First-principles data

At the r2SCAN meta-GGA level, hexagonal Ta<sub>4</sub>GeB<sub>2</sub>As [P-6m2, hexagonal] shows an ε′(633 nm) of 4.8 and an ε″(633 nm) of 20. At the r2SCAN meta-GGA level, CoNiPdPt [I-4m2] shows a Co spin moment magnitude (with SOC) of 2.24 μB, a Ni spin moment magnitude (with SOC) of 0.95 μB, a Pd spin moment magnitude (with SOC) of 0.34 μB, a Pt spin moment magnitude (with SOC) of 0.45 μB and a total spin moment M<sub>spin</sub> with spin–orbit coupling (SOC) of 3.81 μB per formula unit. At the r2SCAN meta-GGA level, hexagonal VMnB<sub>4</sub> [P6/mmm, hexagonal] shows a magnitude of e²qQ/h at the Mn site of 19.6 MHz, a Mn NQR frequency ν<sub>NQR</sub> (highest line) of 5.87 MHz, a principal EFG component V<sub>zz</sub> at the B site of 0.66 ×10²¹ V/m², an EFG asymmetry parameter η at the B site of 0.00, a magnitude of e²qQ/h at the B site of 0.651 MHz and a B NQR frequency ν<sub>NQR</sub> (highest line) of 0.326 MHz. According to r2SCAN+U+rVV10 shifted to the HSE06 gap, monoclinic Mn(NH<sub>3</sub>)<sub>2</sub>F<sub>2</sub> [C2/m, monoclinic] has a n(0) of 1.53, an electronic contribution to the dielectric constant of 2.33, a refractive index at 589 nm of 1.54, a zero-frequency electronic birefringence Δn(0) of 0.016, a birefringence (λ = 589 nm) of 0.017 and an Abbe coefficient of 68. According to r2SCAN meta-GGA, orthorhombic ZrVMo<sub>14</sub> [Cmmm, orthorhombic] has a C<sub>abs</sub>/V of a small sphere in water (400–700 nm) of 9.6 μm²/μm³ and a C<sub>abs</sub>/V of a small sphere in water (700–1350 nm) of 3.7 μm²/μm³. According to r2SCAN meta-GGA, hexagonal Y<sub>3</sub>Mg<sub>3</sub>CuGe<sub>2</sub> [P-62m, hexagonal] has a reflectance at a wavelength of 450 nm of 54 %, a reflectance at a wavelength of 550 nm of 55 %, a reflectance at a wavelength of 633 nm of 55 % and a reflectance at a wavelength of 650 nm of 55 %. At the r2SCAN meta-GGA level, tetragonal CeTcIrSi<sub>2</sub> [I-4m2, tetragonal] shows a Ce spin moment magnitude (with SOC) of 0.81 μB and a total spin moment M<sub>spin</sub> with spin–orbit coupling (SOC) of 1.05 μB per formula unit. According to r2SCAN meta-GGA, cubic MgNi<sub>4</sub>Zn [F-43m, cubic] has a reflectance at a wavelength of 450 nm of 56 %, a reflectance at a wavelength of 550 nm of 64 %, a reflectance at a wavelength of 633 nm of 65 % and a reflectance at a wavelength of 650 nm of 65 %. At the r2SCAN meta-GGA level, Ru2Si [I4/mmm] shows an interband ε<sub>2</sub> at 3 eV of 17 and an interband ε<sub>2</sub> at 5 eV of 8.6. At the r2SCAN meta-GGA level, tetragonal MgIr<sub>2</sub>B<sub>2</sub> [I4/mmm, tetragonal] shows an average interband dielectric loss factor ε″ over the 800–2500 nm band of 9.8. According to r2SCAN+rVV10, monoclinic Ta<sub>2</sub>PtTe<sub>6</sub> [C2/m, monoclinic] has a D(E<sub>F</sub>) with spin-orbit interaction of 0.22 per eV per atom. At the r2SCAN shifted to the HSE06 gap level, K5TaO5 [C2/c] shows a n(0) of 1.70, an electronic contribution to the dielectric constant of 2.89, a refractive index at 589 nm of 1.73, a zero-frequency electronic birefringence Δn(0) of 0.026, a birefringence (λ = 589 nm) of 0.032 and an Abbe coefficient of 35. At the r2SCAN meta-GGA level, cubic Ti<sub>3</sub>PSe<sub>3</sub> [I4<sub>1</sub>32, cubic] shows an EFG asymmetry parameter η at the Se site of 0.17. According to r2SCAN meta-GGA, rhombohedral BaAg<sub>2</sub>Sn [R-3m, rhombohedral] has a shear modulus of elasticity of 20.9 GPa, an E of 53.8 GPa, a Poisson's ratio (μ) of 0.29, a density of 6.85 g/cm³, a hydrostatic bulk modulus of 40.1 GPa and a universal anisotropy of 0.89. According to r2SCAN meta-GGA, BaNi2As4 [Immm] has an interband ε<sub>2</sub> at 0.5 eV of 23, an interband ε<sub>2</sub> at 0.75 eV of 31, an interband ε<sub>2</sub> at 1 eV of 24, an interband ε<sub>2</sub> at 1.25 eV of 23, an interband ε<sub>2</sub> at 1.5 eV of 22 and an interband ε<sub>2</sub> at 2 eV of 17. According to r2SCAN meta-GGA, hexagonal Ti<sub>2</sub>SiN [P6<sub>3</sub>/mmc, hexagonal] has a heat of formation of -1.3 eV/atom.